Computed values

| Compound | Symmetry | System | Functional | Remark | Vacuum work function [eV] |
|---|---|---|---|---|---|
| CrFe3Ir4 | I4/mmm | (100) surface, 9.3 Å film | r2SCAN | doubtful | 5.04 |